With r²SCAN+rVV10, we obtain for a Si atom (bonded to O and 3 C) of intact adsorbed SiMe3(OMe) on bare (101) surface of anatase TiO₂ (coverage 0.86 per nm²) a bond length Si-O of 1.71 Å, a shortest bond length Si-C of 1.86 Å, a longest bond length Si-C of 1.87 Å and a height above the adsorbate-free surface's top heavy atom of 2.6 Å.